DFT results

Q: What does r2SCAN+rVV10 give for a surface Mo atom (bonded to O and 10 Mo, and to N of the adsorbate; 1.0 Å below the adsorbate-free surface's top heavy atom) beside intact adsorbed HNMe2 on Mo(110), with half a layer of O in threefold hollows (2×1) (coverage 0.89 per nm²)?
A: The bond length d(Mo-O) is 2.08 Å, the minimum Mo–Mo bond length is 2.61 Å, the maximum Mo–Mo bond length is 3.29 Å and the surface–adsorbate Mo–N bond length is 2.38 Å.

Q: What does r2SCAN+rVV10 give for SiMe3Cl adsorbed on fluorinated rutile TiO2(110), with 5.2 terminal F and 5.2 bridging F per nm² (coverage 0.87 per nm², intact) (remark: not checked against measurements; depends on the slab's thickness; the surface is metastable, as it has a lower form)?
A: The adsorption energy (negative if bound) is -0.38 eV.

Q: What does vdW-DF2 give for N2O adsorbate on the clean (0001) surface of titanium (coverage 0.84 per nm², reacted: split into N2 (on Ti) and O (on Ti), 1 N-O bond opened) (remark: the same calculation in r2SCAN+rVV10 missed its lab check; other products may be lower)?
A: The ΔE_ads, reactive, from the gas phase (exothermic < 0) is -9.81 eV.

Q: What does r2SCAN+rVV10 give for the reaction GeH3* → GeH2* + H* (decomposition of an adsorbed fragment; the group's H moves to a surface Si atom that is three or more bonds from its site, and its Ge atom bonds to a surface Si atom that is bonded to its site) at the two atoms of one dimer (Si-GeH3 and Si-H) on otherwise clean silicon(001)-2×1, strained by −1.5% in-plane (surface cell area 2.29 nm²) (remark: this method missed its lab check on barriers; a bare dimer is flat rather than buckled in some state; a lower path may exist; its electronic state is in doubt; other bonds change too; the path was followed in a higher electronic state)?
A: The reaction barrier is 0.80 eV, the Ea,rev is 0.86 eV and the overall energy barrier (largest rise from any state to a later one) is 0.80 eV.

Task: estimate the LAK on r2SCAN geometries result for an O atom (neighbours Ga at 1.82 Å (which has 4 O), Zn at 2.02 Å (5 O), In at 2.08 Å (5 O); 2.38 Å from the defect) at an O vacancy (charge +2; the missing O was bonded to 1 In and 2 Ga; nearest metals In at 2.3 Å, Ga at 2.5 Å, Zn at 2.9 Å, Ga at 3.1 Å and Ga at 3.5 Å) in amorphous InGaZnO4 of low density (5.53 g/cm³) (remark: such values missed their lab check; a learned potential made the glass).
Answer: NQCC C_Q for ¹⁷O 5.28 MHz and asymmetry ηQ of the quadrupole coupling tensor 0.42

Task: estimate the transition-state theory on r2SCAN+rVV10 result for the reaction MoO2Cl2 → MoO2Cl* + Cl* on clean (100) surface of TiN (1.16 nm² supercell, gas pressure 10 Pa) (remark: this method missed its lab check on sticking probabilities; the product can fall back, so it assumes a further step that takes 1 s).
Answer: log10 of the site-normalized net reaction rate in s⁻¹ at 150 °C, with competing channels neglected -6.7, log10 of the site-normalized net reaction rate in s⁻¹ at 250 °C, with competing channels neglected -5.3, log10 of the site-normalized net reaction rate in s⁻¹ at 350 °C, with competing channels neglected -4.4 and log10 of the site-normalized net reaction rate in s⁻¹ at 450 °C, with competing channels neglected -3.7

Q: What does scalar-relativistic LDA give for an isolated pair of neutral C and As atoms (lowest electronic state found, relative to the separate atoms) (remark: not checked against measurements)?
A: The interaction energy at a separation of 0.9 Å is 50.16 eV, the interaction energy at a separation of 1 Å is 28.32 eV, the interaction energy at a separation of 1.1 Å is 14.07 eV, the interaction energy at a separation of 1.2 Å is 5.052 eV, the interaction energy at a separation of 1.3 Å is -0.431 eV and the interaction energy at a separation of 1.4 Å is -3.570 eV.

Task: estimate the rev-vdW-DF2 result for an ordered monolayer of the sulfonic acid C4H10O3S (R-SO3H → RSO3* + ½ H2, R = butyl) on bare W(110) (3.54 molecules per nm², 1 per cell) (remark: this kind of calculation missed its lab check; such changes were mostly too negative).
Answer: work function difference (coated minus uncoated) -3.02 eV

Task: estimate the PBEsol (partly with r2SCAN force constants) + T-matrix and Boltzmann transport result for a phosphorus-for-boron substitution (P_B) in c-BN (q = +1, 1 unpaired spin, defect density 1e20 cm⁻³, without phonon-carrier scattering) (remark: the same calculation in r2SCAN missed its lab check on dopants that give free carriers; leaves out scattering by the defect's spin or reorientation).
Answer: avg. phonon-defect scattering rate (ΔM only, f = 3 THz) 0.065 ns⁻¹, avg. phonon-defect scattering rate (ΔM only, f = 4 THz) 0.23 ns⁻¹, avg. phonon-defect scattering rate (ΔM only, f = 6 THz) 1.5 ns⁻¹, avg. phonon-defect scattering rate (ΔM only, f = 8 THz) 7.4 ns⁻¹, avg. phonon-defect scattering rate (ΔM only, f = 12 THz) 120 ns⁻¹ and avg. phonon-defect scattering rate (ΔM only, f = 16 THz) 79 ns⁻¹

Q: What does transition-state theory on ωB97M-V//r2SCAN+rVV10 give for tetrakis(dimethylamido)hafnium adsorbed on a full inhibitor layer of butanethiol (bound by BuSH + OH* → C4H9S* + H2O; 3.0 per nm²), less one molecule per cell, on hydroxylated (-111) surface of monoclinic ZrO2, with 4.5 bridging OH groups per nm² (1.33 nm² supercell, gas pressure 10 Pa) (remark: not checked against measurements; with estimated vibrations)?
A: The log10 of the equilibrium fractional coverage by the intact molecule at 250 °C, ignoring reactions is -4.5.

Task: estimate the LDA on r2SCAN+rVV10 geometries result for Sc on the Ga site at the 180° domain boundary on the (21-30) plane in wurtzite GaN (kinked IDB*, kink spacing 2½ cells, migrating by kink motion, charge state 0, one defect per 87 Å² of wall) (remark: not checked against measurements).
Answer: binding energy between defect and domain wall, Eb > 0 for attraction 0.146 eV and magnitude of ΔE between the domains on either side of the wall 0.000 eV

Q: What does DFT-PBEsol give for the band of the bend of OH bonded to Si (mixed with the Si-O stretch of OH bonded to Si; motion of the slab's own bonds; 4 modes per cell) at the reacting site before the step O-H* + SiMe2(NMe2)2 → O-SiMe(NMe2)2* + CH4 on α-cristobalite SiO2(101) with a single-silanol density of 4.9 nm⁻² (1.6 nm² supercell) (remark: not checked against measurements; rough, from few k-points)?
A: The IR band intensity per simulation cell (sum over both field directions parallel to the surface) is 310 km/mol.

Q: What does rev-vdW-DF2 give for the reaction SiH2SiH2* → 2 SiH2* on Si-terminated C54-TiSi2(111) (remark: the saddle has no imaginary mode on a rigid slab)?
A: The r‡(Si–Si), breaking bond is 2.68 Å, the Bader charge on the adsorbate in the transition state (net) is -0.45 e and the ΔZPE‡ (forward) is -0.05 eV.

Task: estimate the G₀W₀@r2SCAN + r2SCAN relaxation energies result for a niobium-for-lanthanum substitution (Nb_La) in hexagonal La2O3 (remark: less sure for a partly filled d or f shell; r2SCAN misplaces the host's 4f levels; a charge may not be stable; the host's gap may be too narrow; not converged with the cell's size; not checked against measurements).
Answer: charge-state transition level (+/0) referenced to the VBM 4.36 eV and charge-state transition level (0/-) referenced to the VBM 4.62 eV

Task: estimate the r2SCAN+rVV10 result for tetragonal (P42/nmc) HfO2 (clamped to the polar phase's (111) plane at -3% biaxial strain, in its own lowest orientation) (remark: not checked against measurements; the tetragonal cell is distorted, and is tetragonal only on average).
Answer: average high-frequency dielectric constant ε∞ 4.52

Task: estimate the hybrid DFT (HSE06) result for hydrogen interstitial (H_i) in amorphous In-Zn oxide with In:Zn = 1:2 (remark: a learned potential made the glass; the activation energy is too high, to judge by measurements).
Answer: std. dev. over samples of the long-range hopping barrier from the deepest site, charge +1 0.12 eV

Q: What does LAK on r2SCAN geometries give for a Zn atom (bonded to 4 O at 1.91 to 2.01 Å) (the lower in coupling of 2 such) in amorphous In-Zn oxide (In:Zn = 1:5) (defect-free, quenched sample 2) (remark: such values missed their lab check; a learned potential made the glass)?
A: The ⁶⁷Zn quadrupolar coupling constant C_Q is -20.1 MHz.

Q: What does transition-state theory on r2SCAN+rVV10 give for bis(ethylcyclopentadienyl)ruthenium adsorbed on amorphous MoO3 with 4.1 OH per nm² (a model of molybdenum's native oxide) (1.46 nm² cell, gas at 10 Pa) (remark: not checked against measurements; an electron probably moves on adsorption; its electronic state is in doubt; one patch of a glass that a learned potential made; the adsorbed molecule is an ion)?
A: The log10 of the equilibrium fractional coverage by the intact molecule at 250 °C, ignoring reactions is -0.1.

Task: estimate the rev-vdW-DF2 result for gaseous Hf(C9H18NO)3(NMe2) (C9H18NO has SMILES CC(C)(C)N=C([O-])C(C)(C)C) (from the crystal with space group P21/c, 4 formula units per primitive cell, hypothetical packing copied from the Zr analogue, an ordered model of a disordered crystal).
Answer: dipole moment μ 6.16 D, mean Hf-O bond length 2.075 Å and mean Hf-N bond length 2.231 Å

Task: estimate the r2SCAN+rVV10 result for the reaction O-H* + MoO2Br2 → O-MoOBr2(OH)* on amorphous WO3 with an OH density of 4.1 nm⁻², as a model of native W oxide (1.46 nm² surface unit cell) (remark: this method missed its lab check on barriers; a lower path may exist; one patch of a glass that a learned potential made).
Answer: activation barrier from the adsorbed state 0.56 eV and saddle-point energy relative to the isolated reactants -0.23 eV

Task: estimate the DD-r2SCAN result for an yttrium-for-silicon substitution (Y_Si) in β-Si3N4 (lowest formation energy configuration for each q) (remark: not checked against measurements).
Answer: relaxation volume in charge state +1 with the Fermi level at the valence band maximum 8.1 Å^3 and charge-state +1 relaxation volume, Fermi level pinned to the conduction band edge 10.4 Å^3

Q: What does B2GP-PLYP-D3(BJ)//ωB97X-D3(BJ) give for TaCl4(OSiH3) → TaCl4 + SiH3O (gas phase) (remark: not checked against measurements)?
A: The bond cleavage energy at 0 K is 4.95 eV.

Task: estimate the B3LYP-D4/C-PCM result for the first transition state in the aqueous cleavage of the Zr-N bond of Zr(OH)3-NHZr(OH)3 (a cluster model of the oxidised surface of a nitride of Zr) by HF2⁻ (3 further explicit waters, etchant at 1 mol/L, a path on which the metal first binds the new group; at this point: Zr-F forms).
Answer: r(Zr–N_leaving) 2.280 Å, magnitude of the imaginary wavenumber 106 cm^-1, interatomic distance r(Zr-F) for the developing bond 3.073 Å and angle of the bond being formed to the leaving-group bond 87 deg

Task: estimate the DFT (r2SCAN) result for a cadmium-for-aluminum substitution (Cd_Al) in beta-NiAl (remark: not checked against measurements).
Answer: defect relaxation volume 6.3 Å^3, rate of change of formation energy with (001) in-plane biaxial tensile strain -50 meV/% and formation energy change per unit tensile strain under [100] uniaxial stress -15 meV/%

Q: What does a collision-limit estimate on r2SCAN-D4//PBE0-D3(BJ) give for the gas-phase reaction [AlCl2(OH)]2 → 2 AlCl2(OH) (remark: not checked against measurements)?
A: The upper bound on log10(k∞/s⁻¹) at 200 °C is -9.1, the upper bound on log10(k∞/s⁻¹) at 300 °C is -4.0 and the upper bound on log10(k∞/s⁻¹) at 400 °C is -0.4.

Task: estimate the ωB97M-V/SMD//B3LYP-D4 result for the intermediate in the aqueous cleavage of the Al-O bond of Al(OH)2(H2O)-OSi(OH)3 (a cluster model of a silicate of Al) by Cl⁻ (3 further explicit waters, etchant at 1 mol/L, a path on which the metal first binds the new group; at this point: with the bond whole and a new group other than water on the metal).
Answer: Wiberg bond index (WBI) for the Al-O bond to the departing group 0.30, intrinsic atomic orbital (IAO) charge on the Al center 1.35 e, IAO atomic charge on the departing O atom -0.87 e and Wiberg bond order of the new Al–Cl bond 0.55

Task: estimate the r2SCAN-D4/SMD//B3LYP-D4 with no outer waters result for the aqueous conversion of [Co(C2O4)2(H2O)2]²⁻ (octahedral, quartet, ligand bound by 4 carboxyl O) to [Co(C2O4)2(H2O)]²⁻ (trigonal bipyramidal, quartet, ligand bound by 4 carboxyl O) (balanced by liquid water; ligand, in any protonation state: oxalate) (remark: not checked against measurements).
Answer: standard free energy change ΔG° at 25 °C 9.2 kJ mol⁻¹

Q: What does optB88-vdW//rev-vdW-DF2 give for the surface dissociation step NHNH(ad) → 2 NH(ad) on ruthenium(0001) (remark: the same calculation in rev-vdW-DF2 missed its lab check)?
A: The reaction barrier measured from the adsorbed reactant is 0.66 eV and the transition-state level on the energy profile, with the gas-phase reactant as zero is -1.84 eV.

Task: estimate the HISS result for an O vacancy in amorphous In-Ga-Zn oxide (In:Ga:Zn = 1:4:1) (174-atom sample no. 2) (remark: a learned potential made the glass; not checked against measurements).
Answer: +2/0 transition level depth below the conduction band edge, from the global-minimum site of each charge state 0.40 eV

Task: estimate the ωB97M-V without VV10//ωB97X-D3(BJ) result for gaseous ZnMe(vinyl) (name: methyl(vinyl)zinc).
Answer: μ 0.18 D

Task: estimate the r2SCAN-D4//ωB97X-D3(BJ) result for dissociative ionization of gaseous Ag(NH3) by electron impact yielding Ag⁺ + NH3 + 2 e⁻ (remark: not checked against measurements).
Answer: thermodynamic threshold (T = 0 K) 8.11 eV

Q: What does rev-vdW-DF2 give for SiCl2CH2CHCH2 adsorbed on Co/Si-terminated CoSi2(110)?
A: The Bader charge on the adsorbate (net) is -1.24 e, the work function change upon adsorption at one adsorbate per 1.21 nm² is 0.02 eV and the harmonic ν_max of the adsorbate is 2975 cm^-1.